DFT results

tetragonal ZrNi$_4$P$_2$ [P4$_2$/mnm, #136], (0 0 1) surface, 3.5 Å slab / r2SCAN+rVV10 / vacuum work function 4.6 eV
VMoN [P4/nmm], (100) surface, 7.2 Å film / vdW-DF2 / vacuum work function 4.4 eV
NbRh4Al5 [P4/mmm], (110) surface, 8.3 Å film / r2SCAN+D3(BJ) / vacuum work function 4.7 eV
tetragonal Y$_3$ScIn$_4$ [P4/mmm, #123], (1 1 0) surface, 12.9 Å slab / r²SCAN / vacuum work function 3.7 eV